First-principles data

Calculations on the reaction [C4H7O2]* + HfCl4 → Cl* + [C4H7O2]HfCl3 at a full inhibitor layer of butanoic acid (bound by nPrCOOH + NH2* → C4H7O2* + NH3; 4.3 per nm²) on amorphous Si3N4 with 4.3 NH2 and 4.3 NH per nm² (1.16 nm² cell, gas at 10 Pa) with transition-state theory on rev-vdW-DF2//r2SCAN+rVV10 (remark: not checked against measurements; a higher saddle may lie on the way; an unconfirmed saddle; its edge-sharing tetrahedra may be unusually reactive; one patch of a glass that a learned potential made; the slab has a lower form; with estimated vibrations) yield a log10 of the rate constant from the adsorbed state in s⁻¹ at 250 °C of -14.5.

Calculations on the reaction [CHO2]* + Ru(EtCp)2 → EtCp* + [CHO2]Ru(EtCp) (Ru(EtCp)2 = bis(ethylcyclopentadienyl)ruthenium) at a full inhibitor layer of HCOOH (bound by HCOOH + OH* → CHO2* + H2O; 4.1 per nm²), less one molecule per cell, on non-crystalline SiO2 with 4.1 surface OH groups per square nanometer (surface cell area 1.45 nm², p = 10 Pa) with transition-state theory on ωB97M-V//r2SCAN+rVV10 (remark: not checked against measurements; from a constrained structure, not a true saddle; one patch of a glass that a learned potential made; the constraint may raise the top; the slab has a lower form; with estimated vibrations) yield a log10 of the rate constant from the adsorbed state in s⁻¹ at 250 °C of -25.6.

Calculations on the reaction O-[C2H5]* + MoCl5 → O-MoCl4* + [C2H5]Cl at a full inhibitor layer of iodoethane (bound by EtI + H* → C2H5* + HI; 4.5 per nm²) on non-crystalline Al2O3 with 7.2 surface OH groups per square nanometer (surface cell area 1.11 nm², p = 10 Pa) with transition-state theory on optB88-vdW//r2SCAN+rVV10 (remark: not checked against measurements; from a constrained structure, not a true saddle; one patch of a glass that a learned potential made; the slab has a lower form; with estimated vibrations) yield a log10 of the rate constant from the adsorbed state in s⁻¹ at 400 °C of -8.6.

With transition-state theory on optB88-vdW//r2SCAN+rVV10, we obtain for the reaction O-H* + HfCp(NMe2)3 → O-Hf(C5H5)(NMe2)2* + HNMe2 (HfCp(NMe2)3 = (cyclopentadienyl)tris(dimethylamido)hafnium) at a full inhibitor layer of HCOOH (bound by HCOOH + OH* → CHO2* + H2O; 6.7 per nm²), less one molecule per cell, on amorphous HfO2 with 6.7 OH per nm² (1.19 nm² cell, gas at 10 Pa) (remark: not checked against measurements; a lower path may exist; a surface atom is drawn up, over an unknown barrier; from a constrained structure, not a true saddle; one patch of a glass that a learned potential made; other bonds change too; the top may be a constrained point on the way into the layer; with estimated vibrations) a log10 of the rate constant from the adsorbed state in s⁻¹ at 250 °C of -12.5.

Calculations on the reaction [C4H9S]* + Ru(tmm)(CO)3 → [C4H9S]Ru(tmm)(CO)2* + CO (Ru(tmm)(CO)3 = tricarbonyl(trimethylenemethane)ruthenium) at a full inhibitor layer of butanethiol (bound by BuSH → C4H9S* + ½ H2; 6.1 per nm²) on clean (111) facet of Cu (surface cell area 1.48 nm², p = 10 Pa) with transition-state theory on rev-vdW-DF2//r2SCAN+rVV10 (remark: not checked against measurements; from a constrained structure, not a true saddle; with estimated vibrations) yield a log10 of the rate constant from the adsorbed state in s⁻¹ at 250 °C of -60.9.

Calculations on the reaction HfCp2Cl2 → Hf(C5H5)2Cl* + Cl* (HfCp2Cl2 = dichlorobis(cyclopentadienyl)hafnium) on non-crystalline Ta2O5 with 4.7 surface OH groups per square nanometer (surface cell area 1.27 nm², p = 10 Pa) with transition-state theory on optB88-vdW//r2SCAN+rVV10 (remark: r2SCAN+rVV10 missed its lab check on sticking probabilities; one patch of a glass that a learned potential made; the slab has a lower form) yield a log10 of the rate constant from the adsorbed state in s⁻¹ at 250 °C of 7.0.

With transition-state theory on optB88-vdW//r2SCAN+rVV10, we obtain for the reaction [C5H7O2]* + Ru(EtCp)2 → EtCp* + [C5H7O2]Ru(EtCp)* (Ru(EtCp)2 = bis(ethylcyclopentadienyl)ruthenium) at a full inhibitor layer of acetylacetone (enol) (bound by Hacac + OH* → C5H7O2* + H2O; 2.8 per nm²) on Co native oxide surface model: wurtzite CoO(0001), 5.7 OH/nm², all bridging (surface cell area 1.40 nm², p = 10 Pa) (remark: not checked against measurements; a structure isn't fully relaxed; from a constrained structure, not a true saddle; this method nearly closes the oxide's gap; with estimated vibrations) a log10 of the rate constant from the adsorbed state in s⁻¹ at 250 °C of -43.4.

With transition-state theory on rev-vdW-DF2//r2SCAN+rVV10, we obtain for the reaction Ru(EtCp)(NC4H4) → Ru(EtCp)* + NC4H4* (Ru(EtCp)(NC4H4) = (ethylcyclopentadienyl)(pyrrolyl)ruthenium) at a full inhibitor layer of acetic acid (bound by AcOH → C2H3O2* + ½ H2; 7.6 per nm²) on bare Ru(0001) (1.57 nm² cell, gas at 10 Pa) (remark: not checked against measurements; a structure isn't fully relaxed; a surface atom is drawn up, over an unknown barrier; from a constrained structure, not a true saddle; its electronic state is in doubt; the inhibitors move aside, over an unknown barrier; with estimated vibrations) a log10 of the rate constant from the adsorbed state in s⁻¹ at 250 °C of -64.5.

With transition-state theory on optB88-vdW//r2SCAN+rVV10, we obtain for the reaction O-H* + HfCpCl3 → O-HfCl3* + CpH (HfCpCl3 = trichloro(cyclopentadienyl)hafnium) on amorphous WO3 with 4.1 × 10¹⁴ OH/cm² (model of W native oxide) (surface cell area 1.46 nm², p = 10 Pa) (remark: r2SCAN+rVV10 missed its lab check on sticking probabilities; one patch of a glass that a learned potential made; with estimated vibrations) a log10 of the rate constant from the adsorbed state in s⁻¹ at 250 °C of 4.4.

With transition-state theory on HSE06-D3(BJ)//r2SCAN+rVV10, we obtain for the reaction Ru(tmm)(CO)3 → Ru(tmm)(CO)2* + CO (Ru(tmm)(CO)3 = tricarbonyl(trimethylenemethane)ruthenium) at a full inhibitor layer of aniline (bound by aniline + OH* → C6H6N* + H2O; 2.3 per nm²) on hydroxylated monoclinic ZrO2(-111), with 4.5 bridging OH per nm² (1.33 nm² cell, gas at 10 Pa) (remark: not checked against measurements; with estimated vibrations) a log10 of the rate constant from the adsorbed state in s⁻¹ at 250 °C of -9.1.

Calculations on the reaction Si-H* + HfCl4 → Si-Cl* + HfHCl3 at a full inhibitor layer of butylphosphonic acid (bound by BuPO3H2 + H* → PC4H10O3* + H2; 5.1 per nm²), less one molecule per cell, on 2×1-reconstructed Si(100) with both atoms of each dimer terminated by one H apiece (surface cell area 1.18 nm², p = 10 Pa) with transition-state theory on rev-vdW-DF2//r2SCAN+rVV10 (remark: not checked against measurements; with estimated vibrations) yield a log10 of the rate constant from the adsorbed state in s⁻¹ at 250 °C of -4.8.

With transition-state theory on rev-vdW-DF2//r2SCAN+rVV10, we obtain for the reaction MoO2Cl2 → MoO2Cl* + Cl* at a full inhibitor layer of butylphosphonic acid (bound by BuPO3H2 → PC4H10O3* + ½ H2; 5.4 per nm²) on clean (110) facet of W (surface cell area 1.48 nm², p = 10 Pa) (remark: not checked against measurements; an inhibitor lifts off the surface, over an unknown barrier; from a constrained structure, not a true saddle; includes a rearrangement of the surface; the adsorbed precursor is ionized, so this holds only at about one per cell; the inhibitors move aside, over an unknown barrier; the top may be a constrained point on the way into the layer; with estimated vibrations) a log10 of the rate constant from the adsorbed state in s⁻¹ at 400 °C of 0.1.